Computed values

Calculations on the (100) surface of La4SnSe3 in I4/mmm (15.4 Å film) with hybrid DFT (HSE06) yield a work function of 2.73 eV.
Calculations on a sheet of HfTaSe2Te2 in P2/m (2 layers) with HSEsol (remark: doubtful) yield a work function of 4.71 eV.
Calculations on the (100) HfAg₃ surface in P4/nmm (9.6 Å film) with hybrid DFT (HSE06) yield a work function of 3.60 eV.
With r²SCAN+rVV10, we obtain for a sheet of TiZrTaSe6 in R3 (1 layer) a work function of 5.16 eV.
Calculations on the (001) AgAs₂ surface in P2₁/c (11.5 Å film) with DFT (LDA) (remark: doubtful) yield a work function of 5.12 eV.
With DFT (PBEsol), we obtain for the (110) Ti₂NbZn₃ surface in P4/mmm (4.0 Å film) a work function of 3.98 eV.
Calculations on the (110) Sc₆As₂S surface in C2/m (7.0 Å film) with DFT (LDA) yield a work function of 3.53 eV.
Calculations on the (100) surface of Ba2Au2Sn in Immm (9.5 Å film) with r²SCAN+D3(BJ) yield a work function of 2.72 eV.